Simulation summary

[DFT-r2SCAN] Al8C3Si3 (C2/m) (remark: doubtful: it includes the strain energy of another functional's geometry): energy of formation = 0.15 eV/atom
[SevenNet-l3i5 (machine-learned potential)] C49 TiSi2 (Cmcm): energy of formation = -0.58 eV/atom; vs experimental value: TiSi2 (Fddd): formation enthalpy -42.9 kcal/mol (298 K)